First-principles data

amorphous SiO2 with 4.1 OH groups/nm², C atom (in a molecule with no bond to the surface; bonded to H, 2 C and Ru; one of 5 alike) of intact adsorbed RuCpEt(CO)2, coverage 0.69 per nm² by PBEsol ΔSCF on r2SCAN+rVV10 geometries (remark: its lab check passed, but had no case like this; one small patch, and a learned potential made the glass; the surface is metastable, as it has a lower form) -> core-level C 1s binding energy (from the vacuum level of the adsorbate-free surface, calibrated to one measured line) 290.28 eV